First-principles data

LDA predicts that AlPO4 in I-4 (-1.5% biaxial strain in the (001) plane) (remark: without LO-TO splitting) has a highest zone-center phonon of 1086 cm⁻¹.